| compound | space group | method | bulk modulus B [GPa] |
|---|---|---|---|
| LiInTe₂ | P3m1, no. 156 | GGA-PBE | 23 |